{"compound": "cubic neptunium monoarsenide(001) surface", "space_group": "Fm-3m", "system": "14.3 Å film", "method": "PBEsol+SOC", "surface formation energy [J/m2]": 1.1}
{"compound": "orthorhombic Cd3S2Te(010) surface", "space_group": "Imm2", "system": "6.4 Å film", "method": "r2SCAN+D3(BJ)-ATM+SOC", "electron affinity [eV]": 3.8}
{"compound": "Eu2Hf2O7", "space_group": "Fd-3m", "system": "neutral O vacancy (next to 2 Hf), 44-atom cell", "method": "DFT (PBEsol)", "mean radial displacement of the defect's first coordination shell (positive outward) [Å]": 0.151, "largest host-atom relaxation distance [Å]": 0.780}
{"compound": "trigonal La3FeGa3Ge2", "space_group": "P31m", "method": "HSE12s", "electronic density of states near the Fermi level (within about 0.4 eV) [states/eV per atom]": 0.362}
{"compound": "tetragonal ScBi7O4S8", "space_group": "I4mm", "method": "rev-vdW-DF2", "cell volume per atom [A^3/atom]": 22}
{"compound": "LuVO3", "space_group": "Pnma", "system": "(001) surface, 10.3 Å film", "method": "WC", "electronic density of states near the Fermi level (within about 0.2 eV) [states/eV per atom]": 0.446, "degree of spin polarisation around EF [%]": 100, "largest on-site spin moment [μ_B]": 1.813}
{"compound": "monoclinic In4GaAl3P8", "space_group": "Cm", "system": "Al-site Ge (site 2 of 2), 1 in 6", "method": "DFT (r2SCAN)", "a-axis length [Å]": 13.90, "lattice parameter b [Å]": 8.067, "unit-cell parameter c [Å]": 6.995, "average distance from the dopant site to its 4 nearest neighbors [Å]": 2.439, "volume change per atom [%]": 0.648}
{"compound": "FeB-type zirconium monosilicide", "method": "DFT (r2SCAN)", "calculated bandgap energy [eV]": 0.0, "measured": "band gap 0 eV (B27, metallic, no gap)"}
{"compound": "triclinic La3Au3Zn8", "space_group": "P-1", "system": "neutral Au interstitial, 28-atom cell, from the pure elements", "method": "r2SCAN+SOC", "remark": "doubtful: it includes the strain energy of another functional's geometry", "formation enthalpy [eV]": 0.8}
{"compound": "tetragonal Sr2Zn5Sn3", "space_group": "P4mm", "method": "MS-PBEl", "electronic density of states near the Fermi level (within about 0.4 eV) [states/eV per atom]": 0.277}
{"compound": "Y3PdAl5", "space_group": "P-62m", "system": "(10-10) surface, 6.0 Å film", "method": "hybrid DFT (HSE06)", "remark": "doubtful: it includes the strain energy of another functional's geometry", "surface formation energy [J/m2]": 1.6}
{"compound": "tetragonal BaPdTe", "space_group": "I41md", "method": "PET-OMat-S (machine-learned potential)", "E_f [eV per atom]": -1.2}